{"compound": "TaCoNi4", "space_group": "F-43m", "method": "DFT-r2SCAN", "unscreened plasma energy of free electrons [eV]": 2.68, "lowest plasmon [eV]": 9.73, "plasmonic quality −ε1/ε2 at 633 nm": 0.28, "sunlight absorbed by an opaque piece [%]": 35, "daylight through a 10 nm film [%]": 22, "mean interband ε2 from 800 to 2500 nm": 70}
{"compound": "Sc8CAs3S3", "space_group": "R-3m", "method": "DFT-r2SCAN", "unscreened plasma energy of free electrons [eV]": 2.95, "least unscreened plasma energy over polarisations [eV]": 2.73, "lowest plasmon [eV]": 17.86, "sunlight absorbed by an opaque piece [%]": 61, "daylight through a 10 nm film [%]": 51, "width of hyperbolic range [eV]": 0.00}
{"compound": "Y3IrC4", "space_group": "Immm", "method": "DFT-r2SCAN", "unscreened plasma energy of free electrons [eV]": 3.55, "least unscreened plasma energy over polarisations [eV]": 2.03, "lowest plasmon [eV]": 14.12, "sunlight absorbed by an opaque piece [%]": 58, "daylight through a 10 nm film [%]": 36, "width of hyperbolic range [eV]": 0.24}
{"compound": "Er5Au2Sb", "space_group": "I4/mcm", "method": "DFT-r2SCAN", "unscreened plasma energy of free electrons [eV]": 2.28, "least unscreened plasma energy over polarisations [eV]": 2.06, "lowest plasmon [eV]": 13.88, "plasmonic quality −ε1/ε2 at 633 nm": 0.25, "sunlight absorbed by an opaque piece [%]": 46, "daylight through a 10 nm film [%]": 37}
{"compound": "VW2Mo", "space_group": "P4/mmm", "method": "DFT-r2SCAN", "unscreened plasma energy of free electrons [eV]": 6.62, "least unscreened plasma energy over polarisations [eV]": 6.55, "lowest plasmon [eV]": 15.49, "plasmonic quality −ε1/ε2 at 633 nm": 0.08, "sunlight absorbed by an opaque piece [%]": 36, "daylight through a 10 nm film [%]": 19}
{"compound": "ScMgNi2", "space_group": "P4/mmm", "method": "DFT-r2SCAN", "unscreened plasma energy of free electrons [eV]": 5.79, "least unscreened plasma energy over polarisations [eV]": 5.64, "lowest plasmon [eV]": 13.38, "plasmonic quality −ε1/ε2 at 633 nm": 0.45, "sunlight absorbed by an opaque piece [%]": 38, "daylight through a 10 nm film [%]": 42}
{"compound": "ScVRh4Ga2", "space_group": "P4/mmm", "method": "DFT-r2SCAN", "unscreened plasma energy of free electrons [eV]": 3.01, "least unscreened plasma energy over polarisations [eV]": 2.93, "lowest plasmon [eV]": 14.49, "sunlight absorbed by an opaque piece [%]": 48, "daylight through a 10 nm film [%]": 27, "width of hyperbolic range [eV]": 0.00}
{"compound": "SmCoGa4", "space_group": "Cmcm", "method": "DFT-r2SCAN", "unscreened plasma energy of free electrons [eV]": 4.43, "least unscreened plasma energy over polarisations [eV]": 2.82, "lowest plasmon [eV]": 14.66, "sunlight absorbed by an opaque piece [%]": 39, "daylight through a 10 nm film [%]": 17, "width of hyperbolic range [eV]": 0.00}
{"compound": "Dy6Ni2Ga", "space_group": "Immm", "method": "DFT-r2SCAN", "unscreened plasma energy of free electrons [eV]": 1.88, "least unscreened plasma energy over polarisations [eV]": 1.54, "lowest plasmon [eV]": 13.30, "plasmonic quality −ε1/ε2 at 633 nm": 0.20, "sunlight absorbed by an opaque piece [%]": 42, "daylight through a 10 nm film [%]": 26}
{"compound": "Cu4AgSn", "space_group": "F-43m", "method": "DFT-r2SCAN", "unscreened plasma energy of free electrons [eV]": 6.75, "lowest plasmon [eV]": 12.50, "plasmonic quality −ε1/ε2 at 633 nm": 0.66, "sunlight absorbed by an opaque piece [%]": 28, "daylight through a 10 nm film [%]": 24, "mean interband ε2 from 800 to 2500 nm": 35}
{"compound": "BaAgAu2Zn", "space_group": "I-4m2", "method": "DFT-r2SCAN", "unscreened plasma energy of free electrons [eV]": 4.95, "lowest plasmon [eV]": 7.50, "plasmonic quality −ε1/ε2 at 633 nm": 0.79, "sunlight absorbed by an opaque piece [%]": 34, "daylight through a 10 nm film [%]": 36, "width of hyperbolic range [eV]": 0.00}
{"compound": "NbCoRuGa", "space_group": "F-43m", "method": "DFT-r2SCAN", "unscreened plasma energy of free electrons [eV]": 2.77, "lowest plasmon [eV]": 16.03, "sunlight absorbed by an opaque piece [%]": 48, "daylight through a 10 nm film [%]": 18, "mean interband ε2 from 800 to 2500 nm": 20}
{"compound": "Sc3IrIn2Al3", "space_group": "P-62m", "method": "DFT-r2SCAN", "unscreened plasma energy of free electrons [eV]": 3.20, "lowest plasmon [eV]": 14.25, "sunlight absorbed by an opaque piece [%]": 48, "daylight through a 10 nm film [%]": 26, "width of hyperbolic range [eV]": 0.00, "mean interband ε2 from 800 to 2500 nm": 27}
{"compound": "Ba3Rh7B2", "space_group": "R-3m", "method": "DFT-r2SCAN", "unscreened plasma energy of free electrons [eV]": 3.39, "least unscreened plasma energy over polarisations [eV]": 2.86, "lowest plasmon [eV]": 11.19, "plasmonic quality −ε1/ε2 at 633 nm": 0.19, "sunlight absorbed by an opaque piece [%]": 41, "daylight through a 10 nm film [%]": 31}
{"compound": "V4NiAuC2", "space_group": "P-6m2", "method": "DFT-r2SCAN", "unscreened plasma energy of free electrons [eV]": 3.39, "least unscreened plasma energy over polarisations [eV]": 3.21, "lowest plasmon [eV]": 12.07, "sunlight absorbed by an opaque piece [%]": 39, "daylight through a 10 nm film [%]": 16, "width of hyperbolic range [eV]": 0.00}
{"compound": "MgCoSi", "space_group": "Pnma", "method": "DFT-r2SCAN", "unscreened plasma energy of free electrons [eV]": 3.54, "least unscreened plasma energy over polarisations [eV]": 3.01, "lowest plasmon [eV]": 18.02, "sunlight absorbed by an opaque piece [%]": 45, "daylight through a 10 nm film [%]": 27, "width of hyperbolic range [eV]": 0.00}